First-principles data

compound & system & functional & remark & electron-impact TICS at 200 eV [Å²] & electron-impact TICS at 500 eV [Å²] & electron-impact TICS at 1000 eV [Å²] \\
\hline
gaseous c-C4HF7 & name: heptafluorocyclobutane & binary-encounter-Bethe (BEB) theory on G0W0 levels//ωB97X-D3(BJ) & not checked against measurements & 13.1 & 8.69 & 5.55 \\
gaseous TaOCl3 & name: trichlorooxotantalum & binary-encounter-Bethe (BEB) theory on G0W0 levels//ωB97X-D3(BJ) & not checked against measurements & 11.7 & 6.90 & 4.18 \\
gaseous ClF4 & name: chlorine tetrafluoride & binary-encounter-Bethe (BEB) theory on G0W0 levels//ωB97X-D3(BJ) & not checked against measurements & 7.25 & 4.80 & 3.05 \\